Q: What does DFT-r2SCAN give for Hf3Ga4 (Cmcm)?
A: The average Bader charge of Hf is 1.34 e and the average Bader charge of Ga is -1.01 e.

Task: estimate the DFT-r2SCAN result for monoclinic Ir$_6$Mn$_2$Rh (C2/m).
Answer: net magnetization 0.00 μB/atom

Task: estimate the r2SCAN shifted to the HSE06 gap result for monoclinic Ba$_2$HO$_6$Re (Cm).
Answer: real part of the refractive index at 589 nm with the electric field 10° off the a axis 1.98, n$_b$(589 nm) 2.17 and principal refractive index at 589 nm (axis nearly normal to the ab plane) 2.18

Task: estimate the DFT-r2SCAN result for CaRu2Ga3 (P6/mmm).
Answer: imaginary part of the dielectric constant due to interband transitions at 0.5 eV 60, imaginary part of the dielectric constant due to interband transitions at 0.75 eV 29, imaginary part of the dielectric constant due to interband transitions at 1 eV 29, imaginary part of the dielectric constant due to interband transitions at 1.25 eV 18, imaginary part of the dielectric constant due to interband transitions at 1.5 eV 12 and imaginary part of the dielectric constant due to interband transitions at 2 eV 11

Task: estimate the DFT-r2SCAN result for SrAuF6 (P-1).
Answer: mean Sr Bader volume 16.6 Å³, mean Au Bader volume 13.1 Å³ and mean F Bader volume 12.7 Å³

Task: estimate the DFT-r2SCAN result for monoclinic Co$_6$FePt (C2/m).
Answer: bulk modulus B 203 GPa

Task: estimate the DFT-r2SCAN result for monoclinic Cd$_4$F$_{10}$Li (C2/m).
Answer: m* of holes at 3° from the a-axis 4.4 m0, hole mass along the b-axis 5.1 m0 and m* of holes at 3° from the normal to (001) 23 m0

Q: What does DFT-r2SCAN give for K3Ag4F12 (Im-3)?
A: The unscreened free-carrier plasma energy ħω_p is 3.64 eV, the lowest plasmon energy is 2.96 eV, the optical transparency window width ΔE above the plasmon is 3.35 eV, the −ε′/ε″ (633 nm) is 4.2, the solar absorptance of an opaque sample is 27 % and the T$_{lum}$ (film thickness 10 nm) is 92 %.

Task: estimate the DFT-r2SCAN result for hexagonal Ni$_6$ScSn$_6$ (P6/mmm).
Answer: color coordinate L* 77, CIE a* -1, b* coordinate in CIELAB colour space 3 and C* value in CIELAB color space 3

Q: What does DFT-r2SCAN give for BaAgGa (C2/m)?
A: The average Bader charge of Ba is 1.19 e, the average Bader charge of Ag is -0.70 e and the average Bader charge of Ga is -0.49 e.

Q: What does r2SCAN+rVV10 give for cubic Bi$_3$Sr$_4$ (I$\bar{4}$3d)?
A: The position of the reflectivity dip is 410 nm and the reflectance at the dip is 33 %.

Task: estimate the DFT-HSE06 result for cubic Cs$_2$LaO$_6$Pu (Fm$\bar{3}$m).
Answer: computed energy gap 3.04 eV

Task: estimate the r2SCAN+rVV10 result for rhombohedral Ge$_6$Se$_8$Sn (R$\bar{3}$).
Answer: ratio of bulk modulus to shear modulus 1.78, longitudinal acoustic velocity 3.04 km/s, sound velocity v$_T$ (shear mode) 1.72 km/s, average sound velocity 1.92 km/s, Debye temperature (Θ$_D$) 193 K and glass limit of κ$_{lat}$ 0.41 W m⁻¹ K⁻¹

Task: estimate the DFT-r2SCAN result for tetragonal BFeLaN (P4/nmm).
Answer: net magnetization 0.00 μB/atom

Task: estimate the DFT-r2SCAN result for FeB4 (Pnnm).
Answer: optical absorption per unit volume of a small spherical particle in water between 400 and 700 nm 7.3 μm²/μm³ and optical absorption per unit volume of a small spherical particle in water between 700 and 1350 nm 8.3 μm²/μm³

Q: What does DFT-r2SCAN give for Y3Ga2Ge3 (I4cm)?
A: The mean Y Bader volume is 16.1 Å³, the mean Ga Bader volume is 21.1 Å³ and the mean Ge Bader volume is 26.2 Å³.